formula & space group & case & theory & remark & result \\
\hline
polar orthorhombic HfO$_2$ & No. 29 & nearest-neighbor Al$_{Hf}$–Ti$_{Hf}$ pair, lowest-energy configuration for each charge state & DD-r²SCAN & the pair may not be bound; its two charges lie on unlike sites or axes; not checked against measurements & (-1/-2) CTL above the VBM 4.36 eV; pressure coefficient of the energy separation from the VBM up to the (-1/-2) level 28 meV/GPa; shift per unit pressure of the (-1/-2) trap depth measured from the conduction band edge, E$_C$ − E$_T$ -17 meV/GPa \\
zinc-blende SiGe & - & Hg$_{Si}$ defect, an ordered alloy, charge -1, spin 1/2, about Cs symmetry, nucleus: Si with 4 Ge at 2.40 Å, 5.97 Å from the atom with the most spin, mean of 2 alike & HSE06 & sensitive to the k-mesh; the isotropic part lacks core polarization & Si-29 contact hyperfine constant -8.35 MHz; b(²⁹Si) (A∥ = a + 2b) -2.15 MHz \\
N(CH$_3$)$_2$* → CH$_3$NCH$_2$* + H* on Al/Cu-terminated θ-CuAl$_2$(101) & - & - & RPBE//rev-vdW-DF2 & not checked against measurements & energy change of the surface reaction, each species adsorbed on its own 0.62 eV \\
Si dangling bond (backed by two Si and one Ge) with B in place of the Si near the interface of HfO2/SiO2 on Si0.75Ge0.25(001) strained to Si & - & 0.5 Å beneath interface 1 in Si$_{0.75}$Ge$_{0.25}$, upper (001) Si$_{0.75}$Ge$_{0.25}$–SiO$_2$ interface & HSE06 & one site in one model; this method missed its lab check & A$_{iso}$(11B) of the atom with the highest spin population, q = -1 57.1 MHz \\
Mo(110), with half a layer of O in threefold hollows (2×1) & - & surface Mo atom (bonded to 2 O and 10 Mo, and to N of the adsorbate; 1.0 Å below the adsorbate-free surface's top heavy atom) beside intact adsorbed Hf(NEtMe)4, coverage 0.55 per nm² & RPBE ΔSCF on r²SCAN+rVV10 geometries & its lab check passed, but had no case like this; at best metastable, as a reacted form is lower & Mo 3d5/2 core-level binding energy (CLBE, Fermi-level reference, aligned to one measured peak) 228.28 eV; Mo 3d5/2 binding energy shift relative to the substrate peak 0.39 eV \\
B3 AlAs & - & Zn$_{Al}$ defect, lowest-energy configuration for each charge state & HSE06 & not checked against measurements & defect relaxation volume for q = 0 0.9 Å^3; slope of the defect formation energy versus biaxial strain in the (001) plane (tensile positive) for charge state 0 -5 meV/%; strain derivative of the defect formation energy for uniaxial stress along [110] (tensile strain positive), charge state 0, minimum over defect orientations -24 meV/%; rate of change of the formation energy with uniaxial-stress tensile strain along [110], q = 0, highest value over orientations 19 meV/% \\
additional Ar atom in a-Ta$_4$N$_5$ & - & in one cell, at the most stable site, with nearby atoms Ta 2.57, N 2.67, N 2.90, N 2.92, N 2.93, Ta 2.94, Ta 3.15, Ta 3.21, Ta 3.23 Å away, without zero-point energy & r2SCAN & not checked against measurements; a most stable site has a host atom moved to another place, and a lower one may have been missed; a learned potential made the glass & ΔE$_{sol}$,min per atom (Ar gas reference) 2.45 eV \\
c-[CCHCHCHCCHCHCH]* → CHCHCCHCHCHCCH* on Rh(100) & - & - & harmonic transition-state theory on RPBE//rev-vdW-DF2 & - & log10(k$_1$/s⁻¹), forward step, T = 200 °C 5.6; log10(k$_1$/s⁻¹), forward step, T = 300 °C 7.0; log10(k$_1$/s⁻¹), forward step, T = 400 °C 7.9; log10(k_−1/s⁻¹), reverse step, T = 300 °C -4.2 \\
a-Ga-Zn-O (cation ratio Ga:Zn = 5:1) & - & O atom (bonded to 2 Ga and 1 Zn; 2.77 Å from the defect) at an O vacancy holding one H (charge +1; as H on metal; the missing O was bonded to 2 Ga and 1 Zn; nearest metals Ga at 1.7 Å, Zn at 2.0 Å, Ga at 2.5 Å, Ga at 2.8 Å and Ga at 3.2 Å) & LAK on r²SCAN geometries & such values missed their lab check; a learned potential made the glass & ¹⁷O quadrupole coupling constant (C_Q) 5.28 MHz \\
the gas-phase abstraction B(CH3)3 + OH → B(CH2)(CH3)2 + H2O & - & - & ωB97M-V//ωB97X-D3(BJ) & - & 298 K reaction enthalpy -88.9 kJ/mol; reaction free energy ΔG at 100 °C and 1 bar -94.2 kJ/mol; reaction free energy ΔG at 200 °C and 1 bar -96.2 kJ/mol; reaction free energy ΔG at 300 °C and 1 bar -98.3 kJ/mol; reaction free energy ΔG at 400 °C and 1 bar -100.4 kJ/mol \\
CoSi2 & Fm-3m & randomly placed interstitial C atoms, 12.1 per 100 lattice sites, begun on the site that a DFT search chose, begun with parallel moments & PBEsol & the interstitials may not be on their most stable site; many defects may have changed form on relaxing; some light atoms bonded to each other; not fully relaxed & average local moment magnitude 0.00 μ_B; largest absolute magnetic moment on any atom 0.00 μ_B \\
MgO & No. 225 & nearest-neighbor Ga$_{Mg}$–Sc$_{Mg}$ pair, charge -1, spin 1/2, about C2v symmetry, nucleus: Mg with 6 O at 2.09 to 2.16 Å, 2.88 Å from the atom with the most spin, mean of 4 alike & HSE06 & the isotropic part lacks core polarization & principal value of A(²⁵Mg) with the lowest magnitude -0.75 MHz; ²⁵Mg A-tensor eigenvalue ranked second by absolute value -0.84 MHz; magnesium-25 hyperfine interaction along the principal axis of strongest coupling -2.10 MHz \\
gaseous PtI4 & - & name: platinum tetraiodide & binary-encounter-Bethe (BEB) theory on G0W0 levels//ωB97X-D3(BJ) & not checked against measurements & k$_{ion}$ (Maxwellian electrons, k$_{BT}$ = 2 eV) 1.9e-15 m³/s; k$_{ion}$ (Maxwellian electrons, k$_{BT}$ = 3 eV) 1.2e-14 m³/s; k$_{ion}$ (Maxwellian electrons, k$_{BT}$ = 5 eV) 6.5e-14 m³/s; k$_{ion}$ (Maxwellian electrons, k$_{BT}$ = 10 eV) 2.7e-13 m³/s \\
c-In$_2$O$_3$ & - & nearest-neighbor Va$_{In}$–Va$_{O}$ pair, In site type: 6 × O at mean 2.19 Å, spin polarization 2 μB at q = +3 and 1 μB at q = +2 & HSE06 & the same atoms are lower as another defect; the host itself traps this carrier about as well & (+3/+2) CTL above the VBM 0.33 eV; (+3/+2) CTL below the CBM 2.28 eV \\
amorphous In-Zn oxide (In:Zn = 1:2) & - & mean spectrum of 56 random O atoms, defect-free, 1 eV broadening, energy scale calibrated to ZnO's measured peak & r²SCAN with a full core hole & not checked against measurements; a learned potential made the glass & absolute height of the 1st of 2 peaks in the oxygen K-edge absorption spectrum 0.92 Mb; X-ray absorption cross-section σ at the 2nd of 2 O K-edge peaks 0.75 Mb \\
the gas-phase reaction [RhCl(PF3)2]2 → 2 RhCl(PF3)2 & - & - & PBE0-D3(BJ) & not checked against measurements & dissociation enthalpy at 298 K 241.5 kJ/mol; reaction entropy at 298 K and 1 bar 222 J/(mol K) \\